DFT results

1. cubic yttrium oxide in Ia-3, complex of Zr substituting for Y and Si substituting for Y (Zr_Y–Si_Y), charge state -1, C1 symmetry: HSE06 at r2SCAN's lattice average Si–O bond length over 2 bonds to the defect Si 1.712 Å
2. rhombohedral LaAlO3 in R-3c, Mg on Al's site next to Si on Al's site, charge 0, C1 symmetry: r2SCAN average Si–O bond length over 2 bonds to the defect Si 1.776 Å, total spin moment m_spin 0 Bohr magnetons